Cu3Ge5P6 [I-43m, no. 217]; HSE; calculated least direct gap: 1.14 eV
HfS2 [P63/mmc, no. 194]; HSE06+D3; calculated least direct gap: 1.62 eV; density: 6.34 g/cm³; energy above competing phases: 238 meV/atom [experimental value: HfS2 (hexagonal, P-3m1): density = 6.03 g/cm³ (theoretical density)]
Zn(OH)2·H2O [P31c, no. 159]; HSE; calculated least direct gap: 5.08 eV
Ga2GeTe [Pmc21, no. 26]; HSE; calculated least direct gap: 1.06 eV
Sr3Cr2Si3O12 [Ia-3d, no. 230]; r2SCAN+U; calculated least direct gap: 3.53 eV
AlZrV2O6 [R3, no. 146]; HSE; calculated least direct gap: 1.82 eV
zinc-blende MnS; r²SCAN; calculated least direct gap: 2.17 eV
Dy2ScAlO6 [P21/c, no. 14]; HSE (remark: 4f levels left out); calculated least direct gap: 6.49 eV